Calculated properties

| formula | space group | system | method | work function [eV] |
|---|---|---|---|---|
| Ag1 Ir2 | P-3m1, no. 164 | (01-11) surface plane | r2SCAN | 5.11 |
| Nb3Sb | Pm-3n | (210) surface | r2SCAN | 4.11 |
| Cr5Se6S2 | P-3m1 | (0001) surface | r2SCAN | 5.10 |
| C1 Cr2 Si2 Th1 | P4/mmm, no. 123 | (102) surface plane | r2SCAN | 3.80 |
| Ga3 Tb1 | P6_3/mmc, no. 194 | (10-11) surface plane | r2SCAN | 4.14 |
| As1 In1 Pd2 | P2_1/c, no. 14 | (230) surface plane | r2SCAN | 4.59 |
| Ni1 Pt3 Si4 | P2_1/m, no. 11 | (012) surface plane, spin-unpolarized | r2SCAN | 4.96 |
| Ga3 Nb5 | I4/mcm, no. 140 | (321) surface plane | PBEsol | 4.20 |
| tungsten digermanide | Pnma, no. 62 | (113) surface plane | r2SCAN | 4.54 |
| Cd1 Pb3 Tm2 | Cmmm, no. 65 | (131) surface plane | r2SCAN | 3.84 |
| NaCd2 | P6/mmm | (10-11) surface | PBEsol | 3.30 |
| Nb4 Ni1 Si1 | P4/mcc, no. 124 | (111) surface plane, spin-unpolarized | r2SCAN | 4.07 |
| Co2 Fe5 | R-3m, no. 166 | (11-20) surface plane | r2SCAN+rVV10 | 5.00 |
| Co3InSn2 | P6/mmm | (10-10) surface | PBEsol | 4.34 |
| Sc2 Si2 Zn1 | C2/m, no. 12 | (31-1) surface plane | r2SCAN | 3.84 |
| Bi1 Ir2 Sm5 | I4/mcm, no. 140 | (001) surface plane | r2SCAN | 3.64 |